DFT results

Hf2Zr2Ag5 (space group I4/mmm), NSP calculation by DFT-r2SCAN -> formation energy -0.07 eV atom⁻¹
tetragonal Zn2TiO4 by DFT-r2SCAN -> formation energy -2.36 eV atom⁻¹; vs observed: formation enthalpy -1649.8 kJ/mol (tetragonal, 298 K)
antiperovskite K3OCl by AFQMC on cohesion (against r2SCAN) -> AFQMC correction to the cohesive energy 0.01 eV atom⁻¹
ScTiTaB6 (space group P-6m2) by DFT-PBE -> formation energy -0.95 eV atom⁻¹